Calculated properties

O transfer to the surface (WO2Cl2* → WOCl2* + O*) on the Si-terminated (112) slab of tetragonal WSi2 with a preadsorbed I layer of 5.6 atoms nm⁻², surface cell area 1.24 nm² by r2SCAN+rVV10//rev-vdW-DF2 (remark: the same calculation in rev-vdW-DF2 missed its lab check on clean surfaces' barriers; the surface itself rearranges; counts from the reactant's rearranged layer; the top may be too high, as its layer is in a higher form than the reactant's; may include a further rebuilding of the surface) -> ETS relative to the gas-phase reactant -0.89 eV, ΔETS relative to the clean surface (gas-phase reference for both) 1.27 eV
dimerized (100) surface of Si0.5Ge0.5 with (2×1) periodicity and one hydrogen atom adsorbed on each dimer atom, Cl atom (in AlCl2; bonded to Al; one of 2 alike) of the adsorbed product of the step Si-H* + AlCl3 → Si-AlCl2* + HCl, coverage 0.82 × 10¹⁴ cm⁻² by r2SCAN ΔSCF on r2SCAN+rVV10 geometries (remark: not checked against measurements; one random arrangement of the alloy; the product may have lower forms) -> chemical shift ΔEb of the chlorine 2p3/2 binding energy relative to chlorine bonded to aluminum in AlCl3 vapour -2.23 eV, Cl 2p3/2 CLS in the initial-state approximation, relative to Cl bonded to Al in isolated AlCl3 molecules -0.55 eV, core-hole screening part of the Cl 2p3/2 CLS relative to Cl bonded to Al in an isolated AlCl3 molecule -1.68 eV
gas-phase addition reaction between MoO2(acac)2 and CH3OH that gives MoO(CH3O)(acac)2(OH), acac: acetylacetonate by PBE0-D3(BJ)//ωB97X-D3(BJ) (remark: not checked against measurements; part of the path wasn't followed, so the barrier may be higher) -> enthalpy barrier at 298 K with respect to the free reactants on the singlet potential energy surface 89.5 kJ/mol
wurtzite AlN alloyed with In and Gd at 8.33% and 8.33% of the cation sites, respectively, zero pressure, one Al40In4Gd4N48 SQS, single-domain state by r2SCAN (remark: not checked against measurements) -> e33 piezoelectric coefficient 1.43 C/m², e31 piezoelectric coefficient -0.58 C/m², e15 piezoelectric coefficient -0.36 C/m², effective thin-film piezoelectric coefficient e31,f -1.05 C/m²
4H-SiC [P63mc], Sc on Si's site next to Si on C's site, 4H polytype, charge +1, on the Si site with 4 C at 1.88 to 1.89 Å and the C site with 4 Si at 1.88 to 1.90 Å, atom: Si with 2 C at 2.02 to 2.46 Å, 3 Si at 2.10 to 2.22 Å and 1 Sc at 2.58 Å, part of the defect by HSE06 ΔSCF on r2SCAN geometries (remark: such values missed their lab check; the frozen core may make Si's shifts 10 to 20% too large) -> Si 2p binding energy minus its site-averaged value in the defect-free lattice -0.31 eV
vacant O site near the boundary between Al2O3 and Al0.25Ga0.75N(0001), 0.8 Å into the amorphous Al2O3 from interface 1, the Ga face, (0001), of Al0.25Ga0.75N against Al2O3, at a site bonded to 2 Al + 1 Ga, Fermi level at the VBM of Al0.25Ga0.75N, against O2 molecules by r2SCAN (remark: one site in one model; not checked against measurements) -> ΔHf (q = +1) 3.92 eV, ΔHf (q = 0) 5.44 eV
ferroelectric orthorhombic (Pca2_1) Hf0.5Zr0.5O2(001) sandwiched between RuAl(110) electrodes under short-circuit conditions, d = 8 cation planes, ordered, CsCl-type RuAl strained to the film, ideal abrupt interfaces, one domain, P counted from cubic fluorite, top-interface coverage of 1/2 added N per outermost cation, polarized away from the top interface by TASK on r2SCAN+rVV10 geometries (remark: not checked against measurements) -> Δ(E_CBM − EF) at the top interface relative to the stoichiometric termination 0.12 eV
Pca2₁ Hf0.5Zr0.5O2 with 3.12% Ba on cation sites, compensated by vacancies on 1.56% of O sites, Zr16Hf15BaO63 SQS (one configuration), (111) film strained biaxially by -2%, collective polarization reversal, anions crossing the cation planes, Pbcm-mediated by PBEsol (remark: the same calculation in r2SCAN+rVV10 missed its lab check; real films switch at far lower fields) -> intrinsic coercive field from max. dE/dP along the path, forward switching 16.6 MV/cm, Ec (intrinsic, max. path slope, backward) 19.2 MV/cm
monoclinic HfO2 [P21/c], H_i-V_Hf, overall spin moment 0 μB when the defect charge is +1, 1 μB when it is 0, metastable arrangement when it is 0 by DD-r2SCAN + one-dimensional multiphonon theory with HSE06 coupling (remark: a lower electronic state was found; the carrier changes its orbital on the way; one vibration describes it poorly; the host also self-traps holes; near or past the s-wave limit, so it only shows fast capture; such values missed their lab check badly, and real capture can be far faster) -> hole capture cross-section σp at 300 K via direct multiphonon emission, defect charge q = 0 before capture 1.6e-14 cm²
a-In–Ga–Zn–O with cation ratio In:Ga:Zn = 2:3:1, Ga atom (neighbours O at 1.88, 1.92, 1.94 and 2.00 Å; H at 1.61 Å; nearest metal Ga at 2.99 Å; 1.61 Å from the defect) at an O vacancy holding one H (charge -1; as H on metal; the missing O was bonded to 1 In, 2 Ga and 1 Zn; nearest metals In at 1.6 Å, Ga at 2.0 Å, Ga at 2.1 Å, Zn at 2.7 Å and Ga at 3.5 Å) by LAK on r2SCAN geometries (remark: such values missed their lab check; a learned potential made the glass; it may ionize in a larger cell; metals trap two of the electrons, and in HSE06 such forms are almost never as stable as charge +1) -> C_Q (e²qQ/h) of ⁷¹Ga 24.8 MHz, asymmetry ηQ of the quadrupole coupling tensor 0.86
gaseous W(CO)4(NCMe), name: (acetonitrile)tetracarbonyltungsten by B2GP-PLYP-D3(BJ)//ωB97X-D3(BJ) (remark: not checked against measurements; the ion may have a lower form) -> adiabatic electron affinity (AEA) 1.55 eV
amorphous H12Si108 (a-Si:H, 10 at.% H), reaction Si-H + CH3OH → Si-OCH3 + H2 of one molecule with one Si-H bond, one selected 1.5 Å bond with a low TS, the attacked Si bonded to H at 1.50 Å and to Si at 2.35, 2.45 and 2.49 Å, the leaving H bonded to 1 Si by r2SCAN on r2SCAN+rVV10 geometries (remark: barely checked against measurements; a learned potential made the glass; other bonds change too; probably about 0.2 eV too low, to judge by coupled cluster on molecules) -> activation energy relative to the molecule's lowest-energy state next to the bond 1.69 eV
otherwise clean GaSb(110), reaction AsH2* + H* → AsH* + H2(g) (elimination from an adsorbed fragment; the group's H leaves with the other site's H) at two bonded surface atoms (Ga-AsH2 and Sb-H), 1.58 nm² cell by rev-vdW-DF2//r2SCAN+rVV10 (remark: not checked against measurements; the path's product lies well above the lowest) -> reverse reaction barrier relative to the adsorbed product state 0.97 eV
Ti-N bond-breaking reaction in wet etching of an oxidized titanium nitride surface (modeled as the cluster TiF3-NH2) by aqueous HF, 3 extra explicit H2O, [etchant] = 1 M, incoming ligand coordinates to the metal first by ωB97M-V/C-PCM//B3LYP-D4 (remark: this method missed its lab check; includes the metal's uptake of water; the metal may hold too few waters) -> Gibbs free energy of association of the separated reactants into the reactant complex at 25 °C -106.8 kJ/mol, Gibbs free energy of the first transition state (Ti-F bond formation and H transfer) relative to the separated reactants at 25 °C -71.7 kJ/mol, intermediate free energy referenced to the free reactants (bond not yet broken, entering group other than water bonded to the metal, 25 °C) -140.7 kJ/mol, Gibbs energy at 25 °C of the second transition state, where the titanium–nitrogen bond breaks, referenced to infinitely separated reactants -76.0 kJ/mol, ΔG of the product complex vs. separated reactants (25 °C) -148.4 kJ/mol
pristine Pt(111), O atom (in CO; bonded to C) of the adsorbed product of the step CoCp(CO)2 → Co(C5H5)(CO)* + CO*, coverage 0.94 × 10¹⁴ cm⁻² by r2SCAN on r2SCAN+rVV10 geometries (remark: not fully relaxed in its magnetic state; the product may have lower forms) -> Bader effective charge of oxygen in the ground state -1.13 e, Bader charge of O with the core hole (hole charge included) -0.73 e, Bader electrons gained by the adsorbate upon core-hole creation (overestimates the charge transfer) 0.92
gaseous RuCpMe(CO), name: carbonyl(cyclopentadienyl)(methyl)ruthenium by G0W0@ωB97X-D3(BJ)//ωB97X-D3(BJ) (remark: not checked against measurements) -> BE of occupied level 1 (levels counted from the highest, degeneracies grouped) 7.8 eV, BE of occupied level 2 (levels counted from the highest, degeneracies grouped) 7.9 eV, BE of occupied level 3 (levels counted from the highest, degeneracies grouped) 8.3 eV, BE of occupied level 4 (levels counted from the highest, degeneracies grouped) 9.3 eV, BE of occupied level 5 (levels counted from the highest, degeneracies grouped) 10.2 eV, BE of occupied level 6 (levels counted from the highest, degeneracies grouped) 10.6 eV
bare bixbyite In2O3(111), band of the symmetric Mo-O stretch of O bonded to In and Mo (one mode per cell) at the reacting site after the step MoO2Cl2 → MoO2Cl* + Cl*, 1.8 nm² cell by r2SCAN+rVV10 (remark: such values missed their lab check in r2SCAN+rVV10; other bonds also changed, which the equation doesn't show; noisy force constants; the product may have lower forms) -> harmonic vibrational wavenumber ν̃ 944 1/cm
an extra Hf atom in amorphous Ta4N5, relaxed from the largest voids, mean over sites by r2SCAN (remark: this method missed its lab check; a learned potential made the glass; some hops don't start from their lowest state; some hops end in hardly any well; single hops understate the barrier to diffusion) -> Em of the easiest single hop 1.87 eV
clean InP(110), O atom (bonded to Mo, and to In of the surface; one of 2 alike) of intact adsorbed MoO2Cl2, coverage 0.68 × 10¹⁴ cm⁻² by r2SCAN+rVV10 -> r(O-Mo) 1.74 angstrom, adsorbate–substrate bond distance d(O–In) 2.42 angstrom, Δz above the uppermost heavy atom of the adsorbate-free surface 0.8 angstrom
otherwise clean 2×1-reconstructed Si(001) under an in-plane strain of −3.0%, reaction SiH3* → SiH2* + H* (decomposition of an adsorbed fragment; the group's H moves to a surface Si atom that is three or more bonds from its site, and its Si atom bonds to a surface Si atom that is two bonds from its site) at the two atoms of one dimer (Si-SiH3 and Si-H), 2.22 nm² surface cell by transition-state theory on HSE06-D3(BJ)//r2SCAN+rVV10 (remark: r2SCAN+rVV10 missed its lab check on barriers; a state with two lone dangling bonds may have a lower, spin-polarized form) -> log10 of the rate constant in s⁻¹ at 400 °C 4.9, log10 of the rate constant in s⁻¹ at 600 °C 6.5, log10 of the rate constant in s⁻¹ at 800 °C 7.5, log10 of the rate constant in s⁻¹ at 1000 °C 8.2
Pca2₁ Hf0.25Zr0.75O2 with 6.25% Y on cation sites, compensated by vacancies on 1.56% of O sites, zero stress, one Zr23Hf7Y2O63 special quasirandom structure (SQS) by HSE06 -> mean static dielectric constant at fixed strain 23.9, static dielectric tensor component ε11 at fixed strain, with 1 along the long axis a 20.4, ε22^S (static) 25.1, static dielectric constant along the polar c axis at fixed strain 26.2
gaseous TaCl5(CO), name: carbonylpentachlorotantalum by binary-encounter-Bethe (BEB) theory on G0W0 levels//ωB97X-D3(BJ) (remark: not checked against measurements) -> peak electron-impact total ionization cross section (TICS) 24.0 Å², E(σ_max) for electron-impact ionization 71 eV
a-InZnO (In:Zn = 1:1), O atom (bonded to 2 In and 2 Zn; 3.82 Å from the defect) at an O vacancy with one H 2.0 Å away (charge -1; as H on metal; the missing O was bonded to 3 In and 1 Zn; the metals nearest to the vacant site are Zn at 1.5 Å, In at 2.0 Å, In at 2.3 Å, In at 2.8 Å and In at 3.0 Å) by r2SCAN (remark: such values missed their lab check; a learned potential made the glass; it may ionize in a larger cell; metals trap two of the electrons, and in HSE06 such forms are almost never as stable as charge +1) -> ¹⁷O quadrupole coupling constant (C_Q) -3.47 MHz, asymmetry ηQ of the quadrupole coupling tensor 0.48
a-InZnO (In:Zn = 1:2), In atom (neighbours O at 2.13, 2.15, 2.17, 2.19 and 2.46 Å; H at 1.84 Å; nearest metal In at 2.98 Å; 1.84 Å from the defect) at an O vacancy holding one H (charge +1; as H on metal; the missing O was bonded to 3 In and 2 Zn; nearest metals Zn at 1.9 Å, In at 2.1 Å, In at 2.5 Å, In at 2.7 Å and Zn at 2.7 Å) by LAK on r2SCAN geometries (remark: such values missed their lab check, which had only other elements; a learned potential made the glass) -> QCC C_Q for In-115 200 MHz, asymmetry ηQ of the quadrupole coupling tensor 0.32
gas-phase ion-pair formation e⁻ + ScCp2(SiH3) → ScCp(SiH3)⁺ + Cp⁻ + e⁻ by PBE0-D3(BJ)//ωB97X-D3(BJ) (remark: not checked against measurements) -> thermochemical threshold Eth(0 K) 8.65 eV
a-GaZnO (Ga:Zn = 1:1), Zn atom (bonded to 4 O; 3.33 Å from the defect) at an O vacancy (charge +2; the missing O was bonded to 1 Ga and 2 Zn; nearest metals Zn at 1.9 Å, Ga at 2.4 Å, Zn at 2.4 Å, Ga at 2.7 Å and Zn at 2.8 Å) by r2SCAN (remark: such values missed their lab check; a learned potential made the glass) -> ⁶⁷Zn NQCC (C_Q) 17.7 MHz, asymmetry ηQ of the quadrupole coupling tensor 0.85
interstitial H near the SiO2/Al0.25Ga0.75N interfaces on both polar faces, 1.5 Å into the amorphous SiO2 from interface 1, the metal face, (0001), of Al0.25Ga0.75N against SiO2, bonded to 1 O at charge +1, bonded to 1 Ga at charge -1, Fermi level at the VBM of Al0.25Ga0.75N, against H2 molecules by r2SCAN (remark: one site in one model; the H stays a proton, with its electrons on the stack's own atoms; not checked against measurements) -> ΔHf (q = 0) 0.98 eV
β-Si3N4, V_N-B_Si, 3-fold Si-coordinated N site, mean distance 1.73 Å, total magnetic moment 1 μB for q = +1 and 0 μB for q = 0 by DD-r2SCAN (remark: one charge is never the lowest (negative U); such values missed their lab check) -> luminescence band width at 0 K for capture of an electron by the defect with charge +1 0.68 eV
OSi2≡Si• centre near the SiO2 interface on Si(001) (model 3), 0.7 Å into the Si from interface 2, total charge 0, reaction: Si-H + H′2 → Si-H′ + HH′ by r2SCAN (remark: one path at one site in one model; the products have a lower arrangement; only H's modes are counted; the same calculation in HSE06 missed its lab check) -> ZPE correction to the forward barrier (H) -0.071 eV, ZPE(TS) − ZPE(initial state), D isotope -0.050 eV, ZPE correction to the reverse activation energy (H) -0.054 eV, ZPE(transition state) − ZPE(final state) for deuterium -0.038 eV, reaction ZPE change, products minus reactants, with ¹H -0.017 eV, ΔZPE of reaction for D -0.012 eV
a-GaZnO (Ga:Zn = 5:1), O atom (bonded to 3 Ga at 1.89 to 2.04 Å), quenched, defect-free, sample ID 7 by r2SCAN (remark: such values missed their lab check; a learned potential made the glass) -> ¹⁷O quadrupole coupling constant (C_Q) 6.21 MHz, asymmetry ηQ of the quadrupole coupling tensor 0.46
alpha-Al2O3 [R-3c], Tc on Al's site, charge 0, spin 1, about C1 symmetry, nucleus: O with 3 Al at 1.82 to 1.96 Å and 1 Tc at 2.04 Å, 2.04 Å from the atom with the most spin by r2SCAN on HSE06 geometries (remark: in a test radical the isotropic part was over 25% off the all-electron value) -> isotropic hyperfine parameter a for ¹⁷O -3.99 MHz, ¹⁷O dipolar hyperfine coupling T (A∥ = a_iso + 2T) -3.51 MHz
a-In–Ga–Zn–O with cation ratio In:Ga:Zn = 2:1:2, In atom (bonded to 4 O at 1.99 to 2.10 Å), quenched, defect-free, sample ID 7 by HSE06 on r2SCAN geometries (remark: such values missed their lab check, which had only other elements; a learned potential made the glass) -> QCC C_Q for In-115 -319 MHz